Simulation summary

| Compound | Case | Method | Remark | Result |
|---|---|---|---|---|
| pristine (-111) facet of m-HfO2 | one impact of a neutral 25 eV Ar atom, incident at 55° from the normal, on a line that passes 1.80 Å from Hf 1.2 Å below the top and 1.58 Å from O 0.4 Å below the top, slab at 0 K, depths below the host's highest atom, negative above it | r2SCAN molecular dynamics | one trajectory, not a mean | kinetic energy of the impinging particle at a simulation time of 1.2 fs 25.03 eV; kinetic energy of the impinging particle at a simulation time of 7.1 fs 25.04 eV; kinetic energy of the impinging particle at a simulation time of 13 fs 25.04 eV; kinetic energy of the impinging particle at a simulation time of 18.9 fs 25.04 eV; kinetic energy of the impinging particle at a simulation time of 24.8 fs 24.81 eV; kinetic energy of the impinging particle at a simulation time of 30.8 fs 23.43 eV |
| (0001) surface of α-quartz SiO2 with 9.7 geminal silanols per nm², after 9.7 OH/nm² have been substituted by Cl | one impact of a neutral 50 eV Ar atom, incident along the normal, aimed at a point 0.1 Å from the highest Si atom, on a line that passes 1.31 Å from Cl 1.5 Å above the top and 0.10 Å from Si at the top, slab at 0 K, depths below the host's highest atom, negative above it | r2SCAN molecular dynamics | one trajectory, not a mean | kinetic energy of the impinging particle at a simulation time of 28.1 fs 16.49 eV; kinetic energy of the impinging particle at a simulation time of 30.6 fs 12.40 eV; kinetic energy of the impinging particle at a simulation time of 51.4 fs 4.38 eV; kinetic energy of the impinging particle at a simulation time of 96.8 fs 1.49 eV; kinetic energy of the impinging particle at a simulation time of 119.3 fs 1.47 eV; kinetic energy of the impinging particle at a simulation time of 166.5 fs 1.46 eV |
| bare TiN(100) | one impact of a neutral 50 eV Ar atom, incident at 55° from the normal, on a line that passes 1.00 Å from N at the top and 0.68 Å from Ti 0.2 Å below the top, slab at 0 K, depths below the host's highest atom, negative above it | r2SCAN molecular dynamics | one trajectory, not a mean | kinetic energy of the impinging particle at a simulation time of 26 fs 46.45 eV; kinetic energy of the impinging particle at a simulation time of 30.5 fs 39.73 eV; kinetic energy of the impinging particle at a simulation time of 44.7 fs 23.01 eV; kinetic energy of the impinging particle at a simulation time of 59.2 fs 24.37 eV; kinetic energy of the impinging particle at a simulation time of 76.9 fs 25.24 eV; kinetic energy of the impinging particle at a simulation time of 94.6 fs 25.23 eV |
| initially bare Si(100), with buckled dimers (p(2×2)), after adding 10.2 Cl per nm² | one impact of a neutral 15 eV Ar atom, incident along the normal, aimed at a point 0.1 Å from the middle of the widest gap between the top atoms, on a line that passes 0.29 Å from Cl 1.1 Å below the top and 0.60 Å from Si 3.0 Å below the top, slab at 0 K, depths below the host's highest atom, negative above it | r2SCAN molecular dynamics | one trajectory, not a mean | kinetic energy of the impinging particle at a simulation time of 89.6 fs 0.54 eV; kinetic energy of the impinging particle at a simulation time of 128.6 fs 0.49 eV; kinetic energy of the impinging particle at a simulation time of 206.6 fs 0.51 eV; kinetic energy of the impinging particle at a simulation time of 284.6 fs 0.50 eV; kinetic energy of the impinging particle at a simulation time of 323.6 fs 0.49 eV; kinetic energy of the impinging particle at a simulation time of 407.6 fs 0.48 eV |